Calculated properties

With rev-vdW-DF2, we obtain for the reaction cyclo[C(CH2CH3)(SiH2)CHCHCHCH]* → cyclo[C(CH2CH3)(SiH)CHCHCHCH]* + H* on Si-terminated NiSi2(111) a breaking Si-H bond distance at the TS of 1.59 Å, a ν‡ (magnitude of the imaginary frequency, fixed slab) of 147 cm^-1, a net Bader charge of the adsorbate at the transition state of -1.00 e and a ZPE correction to the forward barrier of -0.07 eV.
With rev-vdW-DF2, we obtain for the SiH$_2$F* ⟶ SiHF* + H* dissociation on the mixed Ru/Si-terminated (110) facet of RuSi (CsCl type) a breaking Si-H bond distance at the TS of 3.51 Å, a ν‡ (magnitude of the imaginary frequency, fixed slab) of 472 cm^-1, a net Bader charge of the adsorbate at the transition state of 0.11 e and a ZPE correction to the forward barrier of -0.09 eV.
Calculations on the reaction SiH2Cl2* → SiHCl2* + H* on Si-terminated CoSi2(111) precovered with 5.4 SiCl per nm² (1.12 nm² cell) with rev-vdW-DF2 yield a breaking Si-H bond distance at the TS of 1.70 Å, a ν‡ (magnitude of the imaginary frequency, fixed slab) of 670 cm^-1, a net Bader charge of the adsorbate at the transition state of -0.28 e and a ZPE correction to the forward barrier of -0.08 eV.
Calculations on H abstraction from adsorbed SiH$_2$OC(CH$_3$)(CHC(CH$_3$)(O)), giving SiHOC(CH$_3$)(CHC(CH$_3$)(O))* + H*, on Ni/Si-terminated NiSi(111) with rev-vdW-DF2 (remark: the barrier may be too low, as DFT didn't follow the whole path) yield a breaking Si-H bond distance at the TS of 2.30 Å, a ν‡ (magnitude of the imaginary frequency, fixed slab) of 567 cm^-1, a net Bader charge of the adsorbate at the transition state of -2.19 e and a ZPE correction to the forward barrier of -0.07 eV.